First-principles data

| Compound | Symmetry | Theory | Formation energy [eV/atom] |
|---|---|---|---|
| monoclinic SrSb₃ | C2/m | SevenNet-l3i5 (machine-learned potential) | -0.43 |
| hexagonal AgCu₂ | P6₃/mmc | DFT-HSE06 | 0.09 |